First-principles data

According to DFT-HSE06, a Cu atom occupying a Ni lattice site (CuNi) in MgNiO2 (No. 47) (1 in every 8 substituted) has a calculated energy separation between the highest filled and lowest empty states of 2.463 eV, a net spin magnetisation per cell of 1 μB and a highest spin moment of any atom of 1.689 μB.
At the r2SCAN+rVV10 level, neutral H in an interstitial position (H(i)) in SnMoTe4 (No. 187) (24-atom simulation cell) shows a D(E) averaged from about 0.4 eV below to about 0.4 eV above EF of 0.343 states/eV per atom.
According to DFT-r2SCAN, the (11-20) surface of InAl2BAs4 (R3m) (9.8 Å film) has a CBM depth below vacuum of 4.21 eV.
At the PBEsol+D3(BJ) level, the (010) surface of Bi5Sb7 (Cm) (6.6 Å film) shows an IP of 4.57 eV.
According to DFT-r2SCAN, a ScBiSe(110) slab (No. 129) (slab thickness = 10.8 Å) has a mean NN distance of 2.768 Å, a slab thickness between the outermost nuclei of 8.635 Å and a separation of the closest pair of atoms of 2.566 Å.
According to DFT-HSE06, a neutral In vacancy (next to 4 Sb) in In2Al2AsSb3 (Pm) (32-atom cell, from the pure elements) (remark: doubtful: it includes the strain energy of another functional's geometry) has an E_f of 2.76 eV.
At the DFT-PBEsol level, a neutral Al interstitial in Sr2Zn3Al4Si (P-4m2) (30-atom cell) shows a D(E) averaged from about 0.4 eV below to about 0.4 eV above EF of 0.325 states/eV per atom.
According to DFT-PBEsol, Ag2Al (No. 11) has a calculated Eg of 0.00 eV.
According to DFT-HSE06, a Rh atom occupying a Ti lattice site (RhTi) in TiCoSi (No. 157) (1 in every 9 substituted) has a ΔE_sub of 0.36 eV.
At the DFT-PBEsol level, a neutral Sn-on-Pb antisite (SnPb) in Rb4Zn2PbSn (No. 38) (vs. pure elements, 32 atoms/cell) shows an E_f of -0.26 eV.
At the EV93 level, S substituting for N (next to 4 Al) in Sc2Al3N5 (Imm2) (1 in 25) shows a calculated widest band gap in the vicinity of the Fermi level of 2.860 eV and a calculated energy separation between the highest filled and lowest empty states of 0.000 eV.
According to r2SCAN+rVV10, a Mg2YNi(110) slab (No. 63) (slab thickness = 11.1 Å) has an E_vac − EF of 3.60 eV.
At the r2SCAN+D3(BJ)-ATM level, MgY4Ag5 (No. 123) shows a D(E) averaged from about 0.4 eV below to about 0.4 eV above EF of 0.646 states/eV per atom.
At the DFT-PBEsol level, a Hf5In2(100) slab (No. 12) (slab thickness = 6.3 Å) shows a mean NN distance of 2.961 Å, a slab thickness between the outermost nuclei of 4.953 Å and a separation of the closest pair of atoms of 2.896 Å.
According to DFT-PBEsol, a Mg atom occupying an Y lattice site (MgY) in orthorhombic YTiO3 (1 in every 8 substituted) (remark: doubtful: the moment doesn't fit the electron count, so bands are partly filled on this k-mesh) has a D(E) averaged from about 0.4 eV below to about 0.4 eV above EF of 0.423 states/eV per atom, a DOS spin polarization near EF of 58.41 %, a net spin magnetisation per cell of 6.865 μB and a highest spin moment of any atom of 0.612 μB.
According to DFT-r2SCAN, Mg2LaSnGe (I4mm) (remark: without LO-TO splitting) has a top zone-centre optical mode of 274 cm⁻¹.
According to HSE12s, a Te atom occupying a S lattice site (TeS) (site 1 of 3) in ordered ZnS0.5Se0.5 (No. 25) (1 in every 6 substituted) has a calculated widest band gap in the vicinity of the Fermi level of 2.731 eV and a calculated energy separation between the highest filled and lowest empty states of 2.731 eV.
At the PET-OMAD-S (machine-learned potential) level, the (001) surface of MgIn8 (I4/mmm) (9.8 Å film) shows a γ_surf of 0.47 J/m².
According to r2SCAN+SOC, a N atom occupying a Te lattice site (NTe) (site 2 of 2) in ScTe (No. 194) (1 in every 16 substituted) has a D(E) averaged from about 0.4 eV below to about 0.4 eV above EF of 0.627 states/eV per atom.
At the DFT (LDA) level, Ba8CaSe3Te6 (No. 157) shows a ΔHf of -1.87 eV atom⁻¹.
According to PET-OMAD-S (machine-learned potential), NaLiMg4In2Se8 (No. 6) has a bulk modulus B0 of 38 GPa.
At the DFT-PBEsol level, an IrPd3As8(0001) slab (No. 148) (slab thickness = 3.5 Å) shows a D(E) averaged from about 0.2 eV below to about 0.2 eV above EF of 0.430 states/eV per atom.
At the GAM level, K2PbW2O8 (No. 166) shows a hole effective mass (harmonic mean over directions) of 1.469 m₀.
At the MS-B86bl level, a Mg2AuSn(110) slab (No. 123) (slab thickness = 9.2 Å) shows an E_vac − EF of 3.65 eV.
At the optB86b-vdW level, a Ni atom occupying a Cd lattice site (NiCd) in zinc-blende CdS (1 in every 16 substituted) (remark: doubtful: it includes the strain energy of another functional's geometry) shows a ΔE_sub of 1.63 eV.
According to SCAN+rVV10, a Bi atom occupying a Sn lattice site (BiSn) in Pb3SnS4 (No. 6) (1 in every 4 substituted) (remark: doubtful: it includes the strain energy of another functional's geometry) has a ΔE_sub of 0.88 eV.
At the DFT-r2SCAN level, an AgInSn3(001) slab (No. 12) (slab thickness = 11.6 Å) shows a mean NN distance of 2.802 Å, a slab thickness between the outermost nuclei of 9.193 Å and a separation of the closest pair of atoms of 2.729 Å.
According to SevenNet-0 (machine-learned potential), Pb4O2SBr2 (C2/m) has a polycrystalline shear modulus in the Voigt-Reuss-Hill approximation of 9.21 GPa, an E_VRH of 23.58 GPa, a polycrystalline Poisson's ratio ν (Hill average) of 0.280, an isotropic aggregate VP of 2.048 km/s, a speed of sound (shear waves, polycrystal) of 1.133 km/s and a θD^el of 125.2 K.
At the MS-PBEl level, La7Ni16 (No. 42) shows a D(E) averaged from about 0.4 eV below to about 0.4 eV above EF of 0.668 states/eV per atom.
According to DFT-HSE06, a neutral Al vacancy (site 4 of 7) in Al7P2As3Sb2 (R3m) (56-atom cell) (remark: doubtful: the moment doesn't fit the electron count, so bands are partly filled on this k-mesh) has a calculated widest band gap in the vicinity of the Fermi level of 0.537 eV, a calculated energy separation between the highest filled and lowest empty states of 0.000 eV, a net spin magnetisation per cell of 2.249 μB and a highest spin moment of any atom of 0.304 μB.
According to DFT (LDA), a Ti5Rh4Pd(101) slab (No. 123) (slab thickness = 11.5 Å) has an E_vac − EF of 3.72 eV.
According to DFT-HSE06, neutral Li in an interstitial position (Li(i)) in Cd4HgZnS6 (No. 156) (vs. pure elements, 36 atoms/cell) (remark: doubtful: it includes the strain energy of another functional's geometry) has an E_f of -0.12 eV.